According to DFT-HSE06, TaTiSi in I4/mmm has a DOS near E_F (about ±0.2 eV) of 0.397 states/eV per atom.
According to DFT (LDA), Al3BP3N in Pmm2 (remark: doubtful) has a hole effective mass m_h* harmonically averaged over directions of 0.522 m₀.
According to DFT-HSE06, Ba2VS2Se2 in I4/mmm (on the lattice of Ba2TaS2Se2) has a net magnetization of 0.14 μB/atom.
At the AM05 level, Cs2NaCdF6 in Fm-3m (under biaxial strain of +3.6% in the (001) plane) shows a lowest Γ-point phonon frequency excluding acoustic modes (imaginary reported as negative) of 16.04 1/cm.
At the r2SCAN+D3(BJ) level, NbS2Cl2 in C2/m shows a lowest Γ-point phonon frequency excluding acoustic modes (imaginary reported as negative) of 94.12 1/cm.
At the DFT-r2SCAN level, Y2PtCu in P4/mmm shows a ρ_ab (phonon-limited, 300 K) of 21.48 μΩ cm, a phonon-limited electrical resistivity ρ_c at 300 K of 16.79 μΩ cm, a λ_e-ph of 0.588 and a mean free path l_e of conduction electrons at 300 K of 5.393 nm.
At the HSE06+D3(BJ) level, HfTe in P4/nmm (remark: doubtful: it relaxed to a cell whose proportions differ from the given one's by over 8%) shows a DOS near E_F (about ±0.4 eV) of 0.332 states/eV per atom.
According to DFT-r2SCAN, Cs2PtH2 in I4/mmm has an a-axis lattice constant of 4.463 Å, a unit-cell edge length c of 13.25 Å, a theoretical density of 5.827 g/cm³, a mean distance to the closest neighbouring atom of 2.262 Å and an average distance from Cs to its 5 nearest neighbors of 3.159 Å.
At the DFT-HSE06 level, LaCo2B2 in I4/mmm (under biaxial strain of -1% in the (001) plane) shows a lowest Γ-point phonon frequency excluding acoustic modes (imaginary reported as negative) of 123.2 1/cm.
At the DFT-PBEsol level, Sc2HfIr2 in P-3m1 shows a formation energy per atom of -0.82 eV atom⁻¹.
At the DFT (LDA) level, chromium disilicide in I4/mmm shows a formation energy per atom of -0.41 eV atom⁻¹. Experiment gives CrSi2 (P6222) a formation enthalpy of -23.1 kcal/mol (298 K).
At the MN15 level, ordered Ga0.5Al0.5As0.75Sb0.25 in Cmm2 (+2% uniaxial strain parallel to [010]) shows a calculated band gap of 2.24 eV.